Formula & Case & Theory & Remark & Result \\
\hline
unsupported (100) nanosheet comprising 6 cationic layers of orthorhombic Pca21-Hf$_{0.5}$Zr$_{0.5}$O$_2$ & polarization along the c axis, alternating Hf/Zr layers, coverage of 1 HF per 26 Å² on each surface & one-shot HSE06 on r²SCAN+rVV10 orbitals and geometries & not checked against measurements; sensitive to the arrangement of H; the k-mesh can miss a band edge & EA (bulk band edge, positive polar face) 2.95 eV; χ (bulk CBM, P⁻ surface) 3.17 eV \\
unsupported (10$\bar{1}$0) nanosheet of 6 cation layers taken from the wurtzite polymorph of ZnO (P6_3mc) & 2×1 in-plane cell, uptake of 2 HF per face per 34 Å² & r²SCAN+rVV10 & not checked against measurements; sensitive to the arrangement of H; the k-mesh can miss a band edge & bulk-referenced electron affinity (average of the two surfaces) 6.88 eV \\
free-standing ($\bar{1}$11) slab of monoclinic (P21/c) HfO$_2$ with 8 cation layers & clean surface & one-shot HSE06 on r²SCAN+rVV10 orbitals and geometries & not checked against measurements; the k-mesh can miss a band edge & bulk-referenced electron affinity (average of the two surfaces) 2.27 eV \\
substrate-free ($\bar{2}$01) film of beta-Ga$_2$O$_3$ (C2/m) made up of 6 cationic layers & 2×1 slab supercell, top and bottom each binding 4 HF per 45 Å² cell, (hkl) in the 12.2 × 3.0 × 5.8 Å setting & one-shot HSE06 on r²SCAN+rVV10 orbitals and geometries & not checked against measurements; sensitive to the arrangement of H; the k-mesh can miss a band edge & bulk-referenced electron affinity (average of the two surfaces) 3.55 eV \\